| crystal | symmetry | system | functional | remark | result |
|---|---|---|---|---|---|
| PbZnTe2 | I4/mcm | - | PET-OMAD-S (machine-learned potential) | doubtful | V/N 26.4 Å^3/atom |
| cubic SiTi | Fm-3m | biaxially strained by -0.5% in the (001) plane | r²SCAN | - | DOS at EF 0.214 states/eV per atom; Fermi-surface average of vF 3.442 10⁵ m/s; strain-induced change in total energy 0.717 meV atom⁻¹; mean in-plane stress σ∥ (positive = tensile) -1.420 GPa |
| LaIrP | I41md | -0.75% biaxial strain in the (110) plane | optB88-vdW | - | DOS within ~0.2 eV of EF 0.638 states/eV per atom |
| α-caesium lead triiodide | Pm-3m | - | HSE06 | - | calculated bandgap 1.87 eV |
| CdSnO2 | P21/m | - | r²SCAN | - | V/N 17.2 Å^3/atom |
| tetragonal Ni2InBi | P4mm | at 4 gigapascals | PBE | - | DOS within ~0.2 eV of EF 0.443 states/eV per atom; Fermi-surface average of vF 4.976 10⁵ m/s |
| trigonal Sn4CuAu3 | P-3m1 | biaxially strained by +1% in the (0001) plane | PBE+D3 | doubtful: it includes the strain energy of another functional's geometry | strain-induced change in total energy 7.807 meV atom⁻¹ |
| AlB2-type hafnium diboride | P6/mmm | biaxially strained by +2.4% in the (0001) plane | MACE-MPA-0 (machine-learned potential) | - | strain-induced change in total energy 19.41 meV atom⁻¹; mean in-plane stress σ∥ (positive = tensile) 12.89 GPa |